Simulation summary

With LDA, we obtain for Cd₃SiTe in Pmmm a D_calc of 6.933 g/cm³, a mean distance to the closest neighbouring atom of 2.747 Å, a unit cell dimension a of 3.014 Å, a lattice parameter b of 5.275 Å, a c-axis length of 7.427 Å and an average first-shell bond length around the Cd site of 2.856 Å.
Calculations on ZrTiO4 in Pc with PBE yield a D_calc of 5.015 g/cm³, a mean distance to the closest neighbouring atom of 1.924 Å, a unit cell dimension a of 4.999 Å, a lattice parameter b of 5.001 Å, a c-axis length of 5.413 Å and a conventional unit-cell parameter β of 96.33 degrees. As measured, ZrTiO4 (orthorhombic, Pbcn) has a density of 5.15 g/cm³ (theoretical density from unit cell).
With PBE, we obtain for ordered Cs₀.₅Rb₀.₅LuSe₂ in P1̄ (ordered, space group P1̄) a D_calc of 5.933 g/cm³, a mean distance to the closest neighbouring atom of 3.010 Å, a unit cell dimension a of 8.361 Å, a lattice parameter b of 8.529 Å and a c-axis length of 11.06 Å.
Calculations on MgZn₂O₃ in P3m1 (ordered, space group P3m1, 33% unlike pairs) with PBE yield a D_calc of 4.572 g/cm³, a mean distance to the closest neighbouring atom of 1.996 Å, a unit cell dimension a of 3.293 Å and a c-axis length of 15.71 Å.
Calculations on In4PAs2Sb in Amm2 with PBE yield a D_calc of 5.194 g/cm³, a mean distance to the closest neighbouring atom of 2.661 Å, a unit cell dimension a of 8.816 Å, a lattice parameter b of 8.841 Å and a c-axis length of 12.50 Å.
With PBE, we obtain for TlNbSi₂ in P6₃mc a D_calc of 7.201 g/cm³, a mean distance to the closest neighbouring atom of 2.603 Å, a unit cell dimension a of 3.512 Å, a c-axis length of 15.26 Å and an average first-shell bond length around the Si site of 2.439 Å.
Calculations on Ba₄GeBr₄ in P4̄3m with PBEsol yield a D_calc of 3.776 g/cm³, a mean distance to the closest neighbouring atom of 3.210 Å, a unit cell dimension a of 7.454 Å and a Ba-site bond length averaged over the 5 nearest neighbours of 3.238 Å.
Calculations on sc As with PBE yield a D_calc of 6.090 g/cm³, a mean distance to the closest neighbouring atom of 2.734 Å, a unit cell dimension a of 2.734 Å and an As-site bond length averaged over the 6 nearest neighbours of 2.734 Å. Measurements on As (grey metallic (rhombohedral), R-3m) find a density of 5.72 g/cm³.
With PBEsol, we obtain for Mn₂Sb in P4/nmm (remark: not the ground state) a D_calc of 8.239 g/cm³, a mean distance to the closest neighbouring atom of 2.625 Å, a unit cell dimension a of 3.866 Å, a c-axis length of 6.246 Å and an average first-shell bond length around the Mn site of 2.669 Å. Measurements on Mn2Sb (P4/nmm) find a density of 7 g/cm³ (tetragonal, 298 K) and a = 4.086, c = 6.57 Å (Cu2Sb type).
Calculations on MoZr₄N₅ in Immm with r2SCAN yield a D_calc of 7.547 g/cm³, a mean distance to the closest neighbouring atom of 2.251 Å, a unit cell dimension a of 3.200 Å, a lattice parameter b of 4.556 Å, a c-axis length of 16.02 Å and a Mo-site bond length averaged over the 6 nearest neighbours of 2.264 Å.
With PBEsol, we obtain for bcc Fe in Im3̄m a D_calc of 8.455 g/cm³, a mean distance to the closest neighbouring atom of 2.424 Å, a unit cell dimension a of 2.799 Å and a Fe-site bond length averaged over the 8 nearest neighbours of 2.424 Å. When it is measured, the density is 7.86 g/cm³ (bc cubic, 293 K) and a = 2.866 Å (bcc).
Calculations on Ba2ZrHfO6 in Fm-3m with r2SCAN yield a D_calc of 7.255 g/cm³, a mean distance to the closest neighbouring atom of 2.258 Å, a unit cell dimension a of 8.370 Å and a Ba-site bond length averaged over the 12 nearest neighbours of 2.959 Å.